Simulation summary

Within HSE06, a neutral Ti vacancy in TiCo2Se3 [P21/m] (24-atom cell) is found to have a total spin moment m<sub>s</sub> of the cell of 18.02 Bohr magnetons and a maximum site-projected spin moment of 2.426 Bohr magnetons.
A neutral Li interstitial in Mn2VPO7 [Cm] (33-atom cell) was studied in r²SCAN, where its total spin moment m<sub>s</sub> of the cell equals 31 Bohr magnetons and its maximum site-projected spin moment equals 4.249 Bohr magnetons.
Within r²SCAN, He<sub>i</sub><sup>0</sup> in Eu<sub>2</sub>H<sub>3</sub>Br [#164] (supercell size: 24 atoms) is found to have a total spin moment m<sub>s</sub> of the cell of 56 Bohr magnetons and a maximum site-projected spin moment of 6.576 Bohr magnetons.
Cu<sub>Ca</sub> in CaGeO<sub>3</sub> perovskite [#62] (1 of 8 replaced) was studied in PBEsol, where its total spin moment m<sub>s</sub> of the cell equals 1 Bohr magnetons and its maximum site-projected spin moment equals 0.584 Bohr magnetons.
Within PBEsol, Bi<sub>S</sub> in GeS<sub>2</sub> [#122] (1 of 20 replaced) is found to have a total spin moment m<sub>s</sub> of the cell of 1 Bohr magnetons and a maximum site-projected spin moment of 0.314 Bohr magnetons.
H<sub>i</sub><sup>0</sup> in K<sub>2</sub>HN<sub>3</sub>C<sub>3</sub>O<sub>3</sub> [#63] (supercell size: 24 atoms) was studied in r²SCAN+rVV10, where its total spin moment m<sub>s</sub> of the cell equals 1 Bohr magnetons and its maximum site-projected spin moment equals 0.323 Bohr magnetons.
Within TASK, W substituting for Mo (site 1 of 2) in alpha-NiMoO4 [C2/m] (25% W) is found to have a total spin moment m<sub>s</sub> of the cell of 7.999 Bohr magnetons and a maximum site-projected spin moment of 1.699 Bohr magnetons.
V<sub>La</sub><sup>0</sup> in LaYSc<sub>2</sub>O<sub>6</sub> [#31] (supercell size: 40 atoms) was studied in v2-sregTM, where its total spin moment m<sub>s</sub> of the cell equals 2.993 Bohr magnetons and its maximum site-projected spin moment equals 0.562 Bohr magnetons.
V<sub>P</sub><sup>0</sup> in LaPSe [#62] (supercell size: 24 atoms) was studied in PBEsol (remark: doubtful: the moment doesn't fit the electron count, so bands are partly filled on this k-mesh), where its total spin moment m<sub>s</sub> of the cell equals 0.883 Bohr magnetons and its maximum site-projected spin moment equals 0.115 Bohr magnetons.
Within DD-r²SCANH, a neutral Zn vacancy (site 2 of 3) in Mg3Cd2Zn3O8 [P3m1] (48-atom cell) (remark: doubtful) is found to have a total spin moment m<sub>s</sub> of the cell of 2 Bohr magnetons.
As<sub>O</sub> (4-fold site) in fergusonite LuNbO<sub>4</sub> (1 of 16 replaced) was studied in r²SCAN, where its total spin moment m<sub>s</sub> of the cell equals 1 Bohr magnetons and its maximum site-projected spin moment equals 0.402 Bohr magnetons.
Within r²SCAN, O<sub>F</sub> in LaCrF<sub>6</sub> [#225] (1 of 24 replaced) is found to have a total spin moment m<sub>s</sub> of the cell of 11 Bohr magnetons and a maximum site-projected spin moment of 2.542 Bohr magnetons.
N<sub>S</sub> in ReSSe [#119] (1 of 8 replaced) was studied in r²SCAN (remark: doubtful), where its total spin moment m<sub>s</sub> of the cell equals 0.332 Bohr magnetons and its maximum site-projected spin moment equals 0.051 Bohr magnetons.
Within PBEsol, a neutral Rb vacancy (10-fold site) in RbSO2H [C2/m] (40-atom cell) (remark: doubtful: the cell isn't fully relaxed) is found to have a total spin moment m<sub>s</sub> of the cell of 1 Bohr magnetons and a maximum site-projected spin moment of 0.254 Bohr magnetons.
Within r²SCAN+D4, a neutral Cs vacancy in Cs2BaI4 [C2/m] (28-atom cell) (remark: doubtful: the moment doesn't fit the electron count, so bands are partly filled on this k-mesh) is found to have a total spin moment m<sub>s</sub> of the cell of 0.500 Bohr magnetons and a maximum site-projected spin moment of 0.159 Bohr magnetons.
Within r²SCAN+D3(BJ), La<sub>Ba</sub> in Ba<sub>2</sub>OsHO<sub>6</sub> [#8] (1 of 10 replaced) (remark: not the ground state) is found to have a total spin moment m<sub>s</sub> of the cell of 6 Bohr magnetons and a maximum site-projected spin moment of 0.647 Bohr magnetons.
Co<sub>Zn</sub> in sphalerite (ZnS) (1 of 27 replaced) was studied in HLE16, where its total spin moment m<sub>s</sub> of the cell equals 2.999 Bohr magnetons and its maximum site-projected spin moment equals 2.339 Bohr magnetons.
Mo<sub>In</sub> in chalcopyrite AgInTe<sub>2</sub> (1 of 8 replaced) was studied in PBEsol, where its total spin moment m<sub>s</sub> of the cell equals 1.074 Bohr magnetons and its maximum site-projected spin moment equals 0.735 Bohr magnetons.
Ge<sub>Mn</sub><sup>0</sup> in Mn<sub>2</sub>GeS<sub>4</sub> [#227] (supercell size: 28 atoms) was studied in HSE12s, where its total spin moment m<sub>s</sub> of the cell equals 34.76 Bohr magnetons and its maximum site-projected spin moment equals 4.577 Bohr magnetons.
Within r²SCAN+D3(BJ)-ATM, Mo<sub>Al</sub> in cubic double perovskite Sr<sub>2</sub>AlNbO<sub>6</sub> (1 of 4 replaced) is found to have a total spin moment m<sub>s</sub> of the cell of 3 Bohr magnetons and a maximum site-projected spin moment of 1.504 Bohr magnetons.
V<sub>O</sub><sup>0</sup> (next to 2 Cr and 2 Fe) in MgCr<sub>3</sub>Fe<sub>2</sub>O<sub>8</sub> [#160] (supercell size: 28 atoms) was studied in HISS, where its total spin moment m<sub>s</sub> of the cell equals 16 Bohr magnetons and its maximum site-projected spin moment equals 4.048 Bohr magnetons.
A neutral Na vacancy in NaFe2BiO6 [R3] (40-atom cell) was studied in r²SCAN, where its total spin moment m<sub>s</sub> of the cell equals 31 Bohr magnetons and its maximum site-projected spin moment equals 3.402 Bohr magnetons.
Within TM, V<sub>K</sub><sup>0</sup> in KMnCO<sub>3</sub>F [#188] (supercell size: 42 atoms) (remark: not the ground state) is found to have a total spin moment m<sub>s</sub> of the cell of 29 Bohr magnetons and a maximum site-projected spin moment of 4.385 Bohr magnetons.
V<sub>Y</sub><sup>0</sup> in Y<sub>6</sub>UO<sub>12</sub> [#148] (supercell size: 38 atoms) was studied in PBEsol, where its total spin moment m<sub>s</sub> of the cell equals 3 Bohr magnetons and its maximum site-projected spin moment equals 0.512 Bohr magnetons.